Calculations on monoclinic Lu5PtTe4 [C2/m, No. 12] (anion: Te) with r2SCAN+rVV10 yield a ΔE_hydrolysis (to H2Te) of -0.60 eV per H₂O.